## freestanding HfO2 membrane with (111) faces and 6 cation layers, derived from the polar oIII polymorph (Pca2_1), polar axis c, with 1 × (OH⁻ added on the positive face and H⁺ added on the negative face), doped with 1 La for Hf and 1 interstitial H per 45 Å² cell, dopants in the outermost cation layer at the polarization's negative face
r2SCAN+rVV10 results
remark: not checked against measurements; sensitive to the arrangement of H; the k-mesh can miss a band edge
ionization potential E_vac − E_VBM at the positively polarized surface: 6.52 eV
ionization energy of the negative polar surface: 5.04 eV
P+ surface electron affinity: 2.35 eV
χ (P⁻ surface): 0.87 eV
theoretical band gap E_g (counting any surface states): 4.17 eV

## freestanding ZrO2 membrane with (100) faces and 6 cation layers, derived from the polar oIII polymorph (Pca2_1), polar axis c, 1×2 cell, bare, doped with 1 N for O and 1 F for O per 51 Å² cell, dopants in the second cation layer
one-shot HSE06 on r2SCAN+rVV10 orbitals and geometries results
remark: not checked against measurements; the doped film is only metastable; the k-mesh can miss a band edge
ionisation energy at the face closer to the dopants: 7.81 eV
E_vac − E_VBM at the far surface: 8.14 eV
E_vac − E_CBM at the surface near the dopants: 3.09 eV
E_vac − E_CBM at the far surface: 3.42 eV
theoretical band gap E_g (counting any surface states): 4.72 eV

## freestanding anatase (I41/amd) TiO2 (101) slab with 6 cation layers, 2×1 cell, bare, doped with 2 Gd for Ti and 1 O vacancy per 39 Å² cell, dopants in the second cation layer
r2SCAN+rVV10 results
remark: not checked against measurements; the k-mesh can miss a band edge; 4f levels left out
ionisation energy at the face closer to the dopants: 7.20 eV
E_vac − E_VBM at the far surface: 7.70 eV
E_vac − E_CBM at the surface near the dopants: 4.45 eV
E_vac − E_CBM at the far surface: 4.95 eV
theoretical band gap E_g (counting any surface states): 2.75 eV

## free-standing (-111) slab of monoclinic (P21/c) ZrO2 with 6 cation layers, 2×1 cell, bare, doped with 1 Si for Zr per 89 Å² cell, dopants in the outermost cation layer
one-shot HSE06 on r2SCAN+rVV10 orbitals and geometries results
remark: not checked against measurements; the k-mesh can miss a band edge
ionisation energy at the face closer to the dopants: 7.99 eV
E_vac − E_VBM at the far surface: 7.59 eV
E_vac − E_CBM at the surface near the dopants: 2.90 eV
E_vac − E_CBM at the far surface: 2.50 eV
theoretical band gap E_g (counting any surface states): 5.09 eV

## T-phase (P42/nmc) HfO2 (100) film with 8 layers of metal ions and vacuum on both sides, indexed on a 3.6 × 3.6 × 5.2 Å cell, 2×1 cell, bare
r2SCAN+rVV10 results
remark: the same calculation in HSE06 missed its lab check; it may have no barrier to the lower form; only metastable; the k-mesh can miss a band edge
depth of the bulk valence band maximum below the higher of the two surface vacuum levels: 8.74 eV
IP (bulk VBM, lower-vacuum-level side): 7.15 eV

## a free-standing (0001) film of 7 cation layers cut from α (corundum, R-3c) Al2O3, indexed on a 4.8 × 4.8 × 13.0 Å cell, 2×2 cell, bare, doped with 1 Sc for Al per 78 Å² cell, dopants in the outermost cation layer
r2SCAN+rVV10 results
remark: not checked against measurements; the k-mesh can miss a band edge
ionisation energy at the face closer to the dopants: 5.69 eV
E_vac − E_VBM at the far surface: 6.63 eV
E_vac − E_CBM at the surface near the dopants: 1.23 eV
E_vac − E_CBM at the far surface: 2.16 eV
theoretical band gap E_g (counting any surface states): 4.46 eV

## freestanding (0001)-oriented film of wurtzite ZnO (P63mc, 7 cation layers thick), 2×2 cell, with 2 × (OH⁻ added on the positive face and H⁺ added on the negative face), doped with 1 Mg for Zn per 36 Å² cell, dopants in the middle layers
one-shot HSE06 on r2SCAN+rVV10 orbitals and geometries results
remark: not checked against measurements; sensitive to the arrangement of H; the k-mesh can miss a band edge
ionization potential E_vac − E_VBM at the positively polarized surface: 5.31 eV
ionization energy of the negative polar surface: 5.71 eV
P+ surface electron affinity: 2.69 eV
χ (P⁻ surface): 3.08 eV
theoretical band gap E_g (counting any surface states): 2.62 eV

## freestanding ZrO2 membrane with (001) faces and 6 cation layers, derived from the polar oIII polymorph (Pca2_1), polar axis c, 1×2 cell, with 2 × (OH⁻ added on the positive face and H⁺ added on the negative face), doped with 2 Lu for Zr and 1 O vacancy per 53 Å² cell, dopants in the middle layers
one-shot HSE06 on r2SCAN+rVV10 orbitals and geometries results
remark: not checked against measurements; the doped film is only metastable; sensitive to the arrangement of H; the k-mesh can miss a band edge; 4f levels left out
ionization potential E_vac − E_VBM at the positively polarized surface: 7.35 eV
ionization energy of the negative polar surface: 7.82 eV
P+ surface electron affinity: 2.14 eV
χ (P⁻ surface): 2.61 eV
theoretical band gap E_g (counting any surface states): 5.21 eV